DFT results

## defect chalcopyrite cadmium thiogallate in I-4
PBE results
static dielectric constant: 10
measured: static permittivity 12.3 (in the basal plane, 300 K)

## PbCdSeTe in R3m, +1.2% biaxial strain parallel to (10-10)
PW91 results
computed electronic band gap: 0.0 eV

## GeSi7 in R3m
PBEsol results
hole effective mass (harmonic mean over directions): 0.201 mₑ

## Sc₂CuSiN₄ in P6̄m2
LDA results
DOS within ~0.2 eV of E<sub>F</sub>: 0.491 states/eV per atom